Calculated properties

## Cu₂Ir₂S₅O (P1, No. 1)
r²SCAN results
formation energy: -0.4 eV/atom

## InPdRhY (F4̄3m, No. 216)
r²SCAN results
formation energy: -0.8 eV/atom

## Co2Ni3Ru3Ge2Si6 (P1)
r²SCAN results
formation energy: -0.4 eV/atom

## ordered In₀.₆Al₀.₄P (Cm, No. 8)
r2SCAN+D4 results
formation energy: -0.5 eV/atom